First-principles data

We ran DFT (r2SCAN) on β-Ga2O3 (C2/m) with Cl on 1.11% of the O sites (6.3×10²⁰ cm⁻³) (periodic array of neutral dopants, site beside 3 Ga (1 of them tetrahedral), at the undoped r2SCAN lattice, no spin-orbit coupling) (remark: the same calculation in HSE06 missed its lab check) and found that its calculated change in the gap between the host-like VBM and CBM on doping is 0.000 eV.